surface reaction HCOOH(ads) → HCOO(ads) + H(ads) on Cp-covered Ru(10$\bar{1}$5) (1.8 Cp nm⁻²), periodic surface cell of 1.69 square nanometres by rev-vdW-DF2 (remark: this method missed its lab check on clean surfaces' barriers; the clean surface's cell may differ in width) -> transition-state energy relative to that on the clean surface, both referenced to the gas phase -0.02 eV
reaction Rh(MeCp)(chd)* → Rh(MeCp)* + chd* on Rh(211) precovered with 7.3 CO per nm², 1.78 nm² cell, chd: 1,3-cyclohexadiene by rev-vdW-DF2 (remark: this method missed its lab check on clean surfaces' barriers; the saddle has no imaginary mode on a rigid slab; the layer rearranges into a higher form than its reference, and a lower one may exist; the saddle is mainly another motion than the bond's breaking; the clean surface's value is doubtful; it binds differently on the clean surface) -> transition-state energy relative to that on the clean surface, both referenced to the gas phase 2.25 eV
reaction Mo((CH3)3CN)2(N(CH3)2)2* → Mo((CH3)3CN)2(N(CH3)2)* + N(CH3)2* on Si-terminated tetragonal MoSi2(112) precovered with 4.8 CH3 per nm², periodic surface cell of 1.65 square nanometres by RPBE//rev-vdW-DF2 (remark: the surface itself rearranges; the layer rearranges into a higher form than its reference, and a lower one may exist; the clean surface was searched harder than the layer; it binds differently on the clean surface) -> transition-state energy relative to that on the clean surface, both referenced to the gas phase 5.43 eV
reaction Al(CH3)2Cl* → Al(CH3)2* + Cl* on Al-terminated RuAl(100) precovered with 1.9 dmbd per nm², 1.61 nm² cell, dmbd: 2,3-dimethylbutadiene by rev-vdW-DF2 (remark: this method missed its lab check on clean surfaces' barriers; the barrier may be too high, as the path starts above the reactants' lowest state; the saddle has no imaginary mode on a rigid slab; the clean surface's cell may differ in width) -> transition-state energy relative to that on the clean surface, both referenced to the gas phase 0.42 eV
reaction Ir(hfac)(CO)2* → Ir(hfac)(CO)* + CO* on Ir(211) precovered with 7.7 NH per nm², 1.82 nm² cell, hfac: hexafluoroacetylacetonate by RPBE//rev-vdW-DF2 (remark: it binds differently on the clean surface; the top lies below the separated reactants or products) -> transition-state energy relative to that on the clean surface, both referenced to the gas phase 2.02 eV
WSi$_{2}$(112) surface reaction WOCl$_{4}$* → WCl$_{4}$* + O* (tetragonal structure, Si-terminated slab, 14.5 at./nm² of preadsorbed Si), periodic surface cell of 1.24 square nanometres by RPBE//rev-vdW-DF2 (remark: the barrier may be too high, as the path starts above the reactants' lowest state; the saddle has no imaginary mode on a rigid slab; the search may have missed a lower arrangement of the layer; the clean surface was searched harder than the layer; further bonds break past the saddle) -> transition-state energy relative to that on the clean surface, both referenced to the gas phase -0.09 eV
the reaction Ni(iPr-dad)2* → Ni(CH3CH(CH3)NCHCHNC(CH3)CH3)(iPr-dad)* + H* on Ni/Si-terminated NiSi(111) precovered with 0.6 iPr-dad per nm², 1.54 nm² cell, iPr-dad: 1,4-diisopropyl-1,4-diazabutadiene by optB88-vdW//rev-vdW-DF2 (remark: the same calculation in rev-vdW-DF2 missed its lab check on clean surfaces' barriers) -> transition-state energy relative to that on the clean surface, both referenced to the gas phase 0.96 eV
reaction Ti(CH3)2Cp2* → Ti(CH2)(CH3)Cp2* + H* on Si-terminated C54-TiSi2(111) precovered with 8.8 Cl per nm², periodic surface cell of 1.82 square nanometres by rev-vdW-DF2 (remark: this method missed its lab check on clean surfaces' barriers; the barrier may be far too high, as the path may not begin at the reactant's lowest pose; the surface itself rearranges; counts from the reactant's rearranged layer; the top may be too high, as its layer is in a higher form than the reactant's; may include a further rebuilding of the surface; only an estimate, as no saddle converged; it binds differently on the clean surface) -> transition-state energy relative to that on the clean surface, both referenced to the gas phase 2.44 eV
dissociation of adsorbed BH$_{3}$ to adsorbed BH$_{2}$ and H on Mo(321) with 1.8 preadsorbed acetylacetonate ligands per nm², 1.67 nm² cell, acac: acetylacetonate by r2SCAN+rVV10//rev-vdW-DF2 (remark: the same calculation in rev-vdW-DF2 missed its lab check on clean surfaces' barriers; the layer has a lower arrangement that the search missed; the clean surface's cell may differ in width) -> transition-state energy relative to that on the clean surface, both referenced to the gas phase -0.15 eV
Co(CO)$_{4}$_ads → Co(CO)$_{3}$_ads + CO_ads on the Co/Si-terminated (100) face of CoSi (areal density of preadsorbed Si = 13.7 nm⁻²), periodic surface cell of 1.17 square nanometres by RPBE//rev-vdW-DF2 (remark: the saddle has no imaginary mode on a rigid slab; the surface itself rearranges; the clean surface's value is doubtful) -> transition-state energy relative to that on the clean surface, both referenced to the gas phase 0.84 eV
the reaction Ni(CH2CHCH2)(Cp)* → Ni(CH2CCH2)(Cp)* + H* on Si-terminated NiSi2(111) precovered with 5.2 H per nm², 1.15 nm² cell by RPBE//rev-vdW-DF2 (remark: the saddle is mainly another motion than the bond's breaking; the clean surface's value is doubtful) -> transition-state energy relative to that on the clean surface, both referenced to the gas phase 0.60 eV
reaction Al(CH3)2Cl* → Al(CH3)2* + Cl* on Al-terminated θ-CuAl2(001) precovered with 8.2 Cl per nm², periodic surface cell of 1.46 square nanometres by RPBE//rev-vdW-DF2 (remark: the surface itself rearranges; the layer rearranges into a higher form than its reference, and a lower one may exist; only an estimate, as no saddle converged; it binds differently on the clean surface) -> transition-state energy relative to that on the clean surface, both referenced to the gas phase 3.13 eV
surface reaction Si$_{2}$Cl$_{6}$* → SiCl$_{2}$SiCl$_{3}$* + Cl* on nickel-terminated δ-Ni$_{2}$Si(100) (axes b < a < c) precovered with 13.4 silicon atoms/nm², periodic surface cell of 1.05 square nanometres by r2SCAN+rVV10//rev-vdW-DF2 (remark: the same calculation in rev-vdW-DF2 missed its lab check on clean surfaces' barriers; the saddle is mainly another motion than the bond's breaking; it binds differently on the clean surface; the clean surface's value is doubtful) -> transition-state energy relative to that on the clean surface, both referenced to the gas phase 0.93 eV
SiH$_{4}$* → SiH$_{3}$* + H* on Si-terminated Mo$_{3}$Si(110) with 17.7 Si/nm² preadsorbed, periodic surface cell of 1.35 square nanometres by optB88-vdW//rev-vdW-DF2 (remark: the same calculation in rev-vdW-DF2 missed its lab check on clean surfaces' barriers; the saddle has no imaginary mode on a rigid slab; the search may have missed a lower arrangement of the layer; it binds differently on the clean surface) -> transition-state energy relative to that on the clean surface, both referenced to the gas phase 1.46 eV
elementary step AlH(CH$_{3}$)$_{2}$* → Al(CH$_{3}$)$_{2}$* + H* on IrAl(110) (Al/Ir termination, CH$_{2}$CHCH$_{2}$ precoverage 2.9 nm⁻²), periodic surface cell of 1.02 square nanometres by r2SCAN+rVV10//rev-vdW-DF2 (remark: the same calculation in rev-vdW-DF2 missed its lab check on clean surfaces' barriers; an earlier saddle may be higher; the clean surface's value is doubtful) -> transition-state energy relative to that on the clean surface, both referenced to the gas phase 0.86 eV